Simulation summary

Task: estimate the MACE-MPA-0 (machine-learned potential) result for CrFePd₆ (P4/mmm).
Answer: incompressibility 163 GPa

Task: estimate the r2SCAN+rVV10 result for a neutral Mn-on-Cu antisite (site 1 of 2) in MnAuCu6 (P-6m2) (24-atom cell) (remark: not the ground state).
Answer: N(E) within ~0.4 eV of EF 0.378 states/eV per atom, spin polarisation near the Fermi level -17.03 %, net spin magnetization integrated over the cell 17.23 μB and highest spin moment of any atom 4.101 μB

Task: estimate the HSE06 result for the (001) surface of LaIrGe (P213) (9.7 Å film).
Answer: N(E) within ~0.2 eV of EF 0.464 states/eV per atom

Task: estimate the HSE06+D3 result for Pb2TiRuO6 (Pm).
Answer: calculated energy band gap 0.57 eV

Task: estimate the HSE06 result for the (10-10) surface plane of PdNiF₆ (R-3) (4.3-Å-thick slab) (remark: doubtful: the run may have ended in a false, metastable or unconverged electronic or spin state).
Answer: workfunction 8.76 eV

Q: What does PBEsol give for NiAuIn₄ (P4/mmm)?
A: The calculated energy band gap is 0.00 eV.

Task: estimate the LDA result for the (1 1 0) surface plane of pyrite-type RhO₂ (6.8-Å-thick slab).
Answer: workfunction 5.93 eV

Task: estimate the HSE06 result for the (0 1 0) surface plane of Sc₂ZrCoCu₂Al₃ (Amm2) (22.6-Å-thick slab).
Answer: N(E) within ~0.2 eV of EF 0.596 states/eV per atom